{"compound": "IrO2", "space_group": "P42/mnm", "system": "B migration by the interstitial mechanism, in the fastest direction, along [001]", "method": "RPBE + harmonic transition-state theory on rescaled r²SCAN geometries and vibrations", "remark": "not checked against measurements; most of the impurity would be trapped at vacancies, so a measured diffusivity would be lower", "base-10 logarithm of the diffusivity D (m²/s) at 100 °C": -24.9, "base-10 logarithm of the diffusivity D (m²/s) at 400 °C": -16.5, "base-10 logarithm of the diffusivity D (m²/s) at 800 °C": -12.6, "Arrhenius activation energy Ea of diffusion at 400 °C [eV]": 1.40, "log10 of the diffusion pre-exponential factor D0 (m²/s) at 400 °C": -6.0}